Calculated properties

Within DD-PBE0, interstitial H in a non-crystalline In-Ga-Zn mixed oxide (In:Ga:Zn = 4:1:1 by moles of metal) (E$_F$ at the CBM, referenced to ½H$_2$) (remark: a learned potential made the glass; the activation energy is too high, to judge by measurements) is found to have a standard deviation over samples of the minimum E$_{form}$ plus long-range migration barrier, charge state +1 of 0.13 eV. Within hybrid DFT (HSE06), interstitial H in a non-crystalline In-Ga-Zn mixed oxide (In:Ga:Zn = 1:2:1 by moles of metal) (E$_F$ at the CBM, referenced to ½H$_2$) (remark: a learned potential made the glass; the activation energy is too high, to judge by measurements) is found to have a standard deviation over samples of the minimum E$_{form}$ plus long-range migration barrier, charge state +1 of 0.15 eV. H interstitial in amorphous Sn-Zn-O (Sn:Zn = 1:1) (E$_F$ at the CBM, referenced to ½H$_2$) was studied in HSE06 (relaxed in HSE06) (remark: a learned potential made the glass; the activation energy is too high, to judge by measurements on In-Ga-Zn oxides), where its standard deviation over samples of the minimum E$_{form}$ plus long-range migration barrier, charge state +1 equals 0.08 eV.